Simulation summary

Q: What does r²SCAN+SOC give for magnesium silver selenide (MgAg2Se4) (#88)?
A: The volume is 22.5 Å³/atom.

Task: estimate the SOGGA11 result for Mo2CuAl intermetallic (#123).
Answer: density of states within about 0.2 eV of the Fermi level 0.499 states/eV per atom and mean Fermi velocity 5.631 10⁵ m/s

Task: estimate the PET-OMat-S (machine-learned potential) result for In2GaBi3 intermetallic (#119).
Answer: energy of formation 0.04 eV/atom

Q: What does r2SCAN give for zirconium germanate (ZrGeO4) (#119) (remark: doubtful)?
A: The mean lattice thermal conductivity at 300 K is 9.608 W/(m K), the lattice thermal conductivity across the c axis at 300 K is 10.29 W/(m K), the lattice thermal conductivity along the c axis at 300 K is 8.253 W/(m K) and the mean lattice thermal conductivity at 300 K with a single isotope of each element is 9.687 W/(m K).